At the AM05 level, a neutral Sn vacancy in Au2Cu2Sn (space group P4/mbm) (30-atom cell, from the pure elements) (remark: doubtful: it includes the strain energy of another functional's geometry) shows a ΔEf of 2.0 eV.

At the hybrid DFT (HSE06) level, the point defect V_Se^0 in tetragonal Pd5SnSe (space group P4/mmm, tetragonal) (relative to the pure elements, supercell of 28 atoms) (remark: doubtful: it includes the strain energy of another functional's geometry) shows a ΔEf of 1.6 eV.